Task: estimate the PBEsol+D3(BJ) result for C26H12Se8 (space group #2) (on the lattice of C26H12S8).
Answer: harmonic average of the effective mass of holes over crystal directions 0.828 m_e

Task: estimate the r²SCAN result for Co3CuAl2 (space group #156) (at 6 GPa).
Answer: density of states N(E) averaged over approximately EF ± 0.2 eV 0.497 states/eV per atom, spin polarisation near the Fermi level -32.07 % and maximum atom-resolved spin moment 1.706 μ_B